First-principles data

r²SCAN predicts that Ta (bcc) sigma-5 (310)[001] symmetric tilt boundary containing Cu (most stable interstitial site, one solute atom per 1.04 nm²) (remark: this method missed its lab check) has a segregation energy relative to a substitutional site in bulk Ta (negative = favorable segregation) of -0.69 eV.